With r2SCAN+rVV10, we obtain for Al5Co2Ta (space group I4/mmm) a cell volume per atom of 13.4 Å3/atom.

With GGA-PBEsol, we obtain for a neutral Pt-on-Sc antisite defect (Pt(Sc)) (site 2 of 3) in Ni4PtSc5 (space group P4/mmm) (40-atom cell, chemical potentials of the pure elements) (remark: doubtful) a defect formation energy of -0.13 eV.

With HSEsol, we obtain for the (100) surface of Ag2CuInS4 (space group I-4) (8.4 Å film) (remark: doubtful: it includes the strain energy of another functional's geometry) a surface energy per unit area of 0.20 J/m².

With MS-PBEl, we obtain for Ir3PtAl4 (space group Pmmm) a DOS within ~0.4 eV of EF of 0.239 states/eV per atom.